First-principles data

crystal, space group, system, functional, remark, result
"methylated amorphous SiO2 as a model for SiOCH, with 2.8 Si–CH3 nm⁻² and 1.4 OH nm⁻²", -, "reaction O-[C4H12NSi]* + Ru(EtCp)2 → O-Ru(EtCp)* + [C4H12NSi]EtCp (Ru(EtCp)2 = bis(ethylcyclopentadienyl)ruthenium) at a full inhibitor layer of bis(dimethylamino)dimethylsilane (bound by SiMe2(NMe2)2 + H* → SiC4H12N* + C2H7N; 0.7 per nm²), in-plane cell area 1.45 nm², pressure of the gas 10 Pa", transition-state theory on optB88-vdW//r2SCAN+rVV10, "not checked against measurements; a higher saddle may lie on the way; from a constrained structure, not a true saddle; one patch of a glass that a learned potential made; the slab may have a lower form; with estimated vibrations", log10 of the rate constant of the reaction from the adsorbed state in s⁻¹ (250 °C) -23.2
diamond (C), -, Mg_C, r2SCAN with HSE06 band edges, an unsure finite-size correction; the host's gap may be too narrow, transition level above valence band (-1/-2) 3.14 eV; transition level below conduction band (-1/-2) 2.16 eV
low-density a-InGaZnO4 model with ρ = 5.53 g·cm⁻³, -, "Ga atom (neighbours O at 1.85, 1.89, 1.92 and 2.04 Å; H at 1.68 Å; nearest metal In at 2.98 Å; 1.68 Å from the defect) at an O vacancy holding one H (charge +1; as H on metal; the missing O was bonded to 3 In and 1 Ga; nearest metals Ga at 1.9 Å, In at 2.3 Å, In at 2.4 Å, In at 2.5 Å and In at 3.0 Å)", r2SCAN meta-GGA, "such values missed their lab check; a learned potential made the glass; the sign means little, as η is near 1", quadrupole coupling C_Q of ⁷¹Ga -11.6 MHz; field-gradient asymmetry η 0.96
the reaction Si2H6* → 2 SiH3* on Mo(110) precovered with 8.0 O per nm², -, 1.12 nm² cell, harmonic transition-state theory on RPBE//rev-vdW-DF2, "the layer rearranges into a higher form than its reference, and a lower one may exist; an adsorbate has partly split; an adsorbed state may be short-lived; it may split as it lands", log10 of the forward rate constant in s⁻¹ (200 °C) 7.4; log10 of the forward rate constant in s⁻¹ (300 °C) 8.4; log10 of the forward rate constant in s⁻¹ (400 °C) 9.1
Zr, P63/mmc, "interstitial O, most stable site, O next to 6 Zr, O taken from H2O with release of H2", r2SCAN meta-GGA, this method missed its lab check on heats of solution, solution energy (without zero-point energy) -3.55 eV; solution energy (with zero-point energy) -3.78 eV
clean TiN(100) surface, -, "reaction [C2H3O2]* + WCl5 → Cl* + [C2H3O2]WCl4* at a full inhibitor layer of acetic acid (bound by AcOH → C2H3O2* + ½ H2; 5.6 per nm²), less one molecule per cell,, in-plane cell area 1.78 nm², pressure of the gas 10 Pa", transition-state theory on optB88-vdW//r2SCAN+rVV10, "not checked against measurements; from a constrained structure, not a true saddle; in the adsorbed product the ligand only bridges to the surface; the constraint may raise the top; the top lies beyond the product, and no barrier on the way was located; with estimated vibrations", log10 of the reverse rate constant in s⁻¹ (400 °C) 10.6
gaseous CH2Br, -, name: bromomethyl radical, ωB97X-D3(BJ), -, C-H distance (center to ligand) 1.078 Å; C-Br distance 1.841 Å; Br-C-H angle 118 degrees; H-C-H angle 124 degrees
clean MgO(100) surface, -, "C atom (bonded to 2 F, and to O and Mg of the surface) of intact adsorbed CF2, adsorbate coverage of 0.71 per nm²", PBEsol ΔSCF on r2SCAN+rVV10 geometries, "its lab check passed, but had no case like this; at best metastable, as a reacted form is lower", "core-level C 1s binding energy (from the vacuum level of the adsorbate-free surface, calibrated to one measured line) 293.05 eV"
rutile GeO2, "P42/mnm, No. 136", "diffusion of interstitial N, path: the lowest for long-range travel, charge -1", HSE06 hybrid DFT, not checked against measurements, migration barrier 2.30 eV; migration volume (positive if pressure raises the barrier) -3.0 Å³; slope of the migration barrier with tensile biaxial strain in the (001) plane 189 meV/%; slope of the migration barrier with tensile strain under uniaxial stress along [100] (minimum over orientations) 27 meV/%; slope of the migration barrier with tensile strain under uniaxial stress along [100] (maximum over orientations) 76 meV/%
bare (0001)-oriented ruthenium surface, -, "surface Ru atom (bonded to H and 9 Ru, and to C of the adsorbate; 0.1 Å above the adsorbate-free surface's top heavy atom) beside reacted MeCHO (split into C2H3O (on Ru) and H (on Ru)), adsorbate coverage of 0.99 per nm²", PBEsol ΔSCF on r2SCAN+rVV10 geometries, other products may be lower, "core-level Ru 3d5/2 binding energy (from the Fermi level, calibrated to one measured line) 279.78 eV; core-level Ru 3d5/2 binding-energy shift (relative to the substrate's own line) -0.21 eV"
"lanthanum and niobium co-doped tetragonal-phase ZrO2 (P42/nmc), at 12.5% and 12.5% of cation sites, respectively", -, "fully relaxed, single Zr24La4Nb4O64 SQS", r2SCAN+rVV10, -, effective coordination number of O 2.9; mean bond length of O 2.131 Å
"thermal-mode ALD of Al3Ta, step 1 Ta(CH3)3Cl2, step 2 AlI3, step 3 H2, on the Al-terminated Al3Ta(110) growth surface", -, "doses: 10 Pa for 2 s then 100 Pa for 10 s then 100 Pa for 10 s, with 5 s purges", a mean-field microkinetic model on RPBE//rev-vdW-DF2 (worse than guessing on published processes), "this model missed its lab check; growth from the precursor alone may be false; the model has no sink for the precursor's carbon, so any that stays limits growth; saturation is unsure, as dense layers rebuild the surface; no growth of Al3Ta; that may be false, as this functional puts deposition too far uphill; not yet steady", net Al growth per cycle (200 °C) -0.038 atoms/nm²; net Ta growth per cycle (200 °C) 0.00 atoms/nm²; net Al growth per cycle (300 °C) -0.12 atoms/nm²; net Ta growth per cycle (300 °C) 0.00 atoms/nm²
"amorphous Si3N4 film surface with NH2 and NH site densities of 4.3 and 4.3 nm⁻², respectively", -, "reaction [C2H3O2]* + Ti(NMe2)4 → NMe2* + [C2H3O2]Ti(NMe2)3 (Ti(NMe2)4 = tetrakis(dimethylamido)titanium) at a full inhibitor layer of acetic acid (bound by AcOH + NH2* → C2H3O2* + NH3; 4.3 per nm²), less one molecule per cell,, surface cell area 1.16 nm²", HSE06-D3(BJ)//r2SCAN+rVV10, not checked against measurements; its edge-sharing tetrahedra may be unusually reactive; one patch of a glass that a learned potential made; the slab has a lower form, transition-state energy (relative to the separated reactants) 2.24 eV; activation barrier (from the adsorbed state) 3.12 eV; reaction energy (from the separated reactants to the adsorbed products) -1.20 eV; reaction energy (from the separated reactants to the separated products) -0.67 eV
"the aqueous conversion of [BiF2(H2O)5]⁺ (pentagonal bipyramidal, singlet) to [BiF2(H2O)6]⁺ (square antiprismatic, singlet)", -, balanced by liquid water, ωB97M-V/SMD//B3LYP-D4 with 12 explicit outer waters and a learned potential's vibrations, not checked against measurements; unsure by about 10 kJ/mol, standard Gibbs energy change at 25 °C 4.0 kJ/mol
4H-SiC, -, "W_Si, polytype 4H, cubic (k) Si site, charge state +2, N_def = 1E20 cm^-3, carrier scattering of phonons omitted", HSE06 (partly with r2SCAN force constants) + T-matrix and Boltzmann transport, "the same calculation in r2SCAN missed its lab check on dopants that give free carriers; the defect's scattering is probably a little low; from a small supercell, whose images affect the defect strongly", mean phonon-defect scattering rate (2 THz) 3.9 ns⁻¹; mean phonon-defect scattering rate (3 THz) 61 ns⁻¹; mean phonon-defect scattering rate (4 THz) 620 ns⁻¹; mean phonon-defect scattering rate (6 THz) 140 ns⁻¹; mean phonon-defect scattering rate (8 THz) 89 ns⁻¹; mean phonon-defect scattering rate (12 THz) 93 ns⁻¹
gas-phase dissociative ionization e⁻ + ZnCl(OtBu) → ZnCl + OtBu⁺ (rearranged) + 2 e⁻, -, -, PBE0-D3(BJ)//ωB97X-D3(BJ), not checked against measurements, thermochemical threshold energy at 0 K 9.35 eV
shorted MIM capacitor with a wurtzite ZnO(0001) dielectric and Al(111) electrodes, -, "8 cation planes thick, fcc Al strained to fit the film, single domain", HSE06 band edges on the r2SCAN+rVV10 line-up, "this method missed its lab check; an electrode reconstructed; an interface reacted; sensitive to the k-mesh; carriers spilled into the film in r2SCAN+rVV10, so barriers and fields reflect a pinned band edge, not the interface", electron barrier (interface that the polarization points away from) -0.19 eV; electron barrier (interface that the polarization points toward) -0.07 eV; hole barrier (interface that the polarization points away from) 2.74 eV; hole barrier (interface that the polarization points toward) 2.62 eV
"vacancy-compensated 12.5 cation% Al-doped HfO2 in the polar Pca21 structure (3.12% of O sites vacant, layer-by-layer dopant filling of adjoining cation planes stacked along a)", -, "σ = 0, Hf28Al4O62 supercell", DFT-LDA, not checked against measurements, mean optical permittivity 4.88
gaseous ZnEtPh, -, name: ethyl(phenyl)zinc, binary-encounter-Bethe (BEB) theory on Hartree-Fock orbitals with an ωB97M-V threshold, not checked against measurements, total electron-impact ionization cross section at 10 eV 0.481 Å²; total electron-impact ionization cross section at 12 eV 1.58 Å²; total electron-impact ionization cross section at 15 eV 3.72 Å²; total electron-impact ionization cross section at 20 eV 8.09 Å²; total electron-impact ionization cross section at 30 eV 14.5 Å²; total electron-impact ionization cross section at 50 eV 19.9 Å²
the gas-phase dissociative electron attachment e⁻ + GeHMe2Cl → GeHMeCl⁻ + CH3, -, -, CCSD(T)//ωB97X-D3(BJ), not checked against measurements, thermochemical threshold energy at 0 K 1.30 eV
third intermediate in the aqueous cleavage of the Si-N bond of Si(OSiH3)(NH2)2-NHSiH3 (a cluster model of silicon oxynitride) by acid hydrolysis with H3O⁺, -, "3 further explicit waters, etchant at 1 mol/L, associative path; at this point: adduct", ωB97M-V/SMD//B3LYP-D4, -, Si-N Wiberg bond order (bond to the leaving group) 0.79; intrinsic atomic orbital charge on the central Si 1.79 e; intrinsic atomic orbital charge on the leaving N -1.18 e
non-crystalline In–Ga–Zn oxide with [In]:[Ga]:[Zn] = 5:1:6, -, "Zn atom (bonded to 4 O; to 5 O without the defect; 3.91 Å from the defect) at interstitial H (charge +1; as a hydroxyl; nearest metals Zn at 2.5 Å, Zn at 2.6 Å, In at 2.7 Å, In at 3.0 Å and Zn at 3.3 Å)", HSE06 on r2SCAN geometries, such values missed their lab check; a learned potential made the glass, quadrupole coupling C_Q of ⁶⁷Zn 23.3 MHz
amorphous In2O3, -, "O atom (bonded to 4 In at 2.15 to 2.24 Å) (the higher in coupling of 2 such), pristine, quenched model 3", HSE06 on r2SCAN geometries, such values missed their lab check; a learned potential made the glass, quadrupole coupling C_Q of ¹⁷O -2.15 MHz
gas-phase reaction BaEt2 → BaHEt + C2H4, -, -, PBE0-D3(BJ), not checked against measurements, reaction enthalpy at 298 K 111.2 kJ/mol; reaction entropy at 298 K and 1 bar 152 J/(mol K)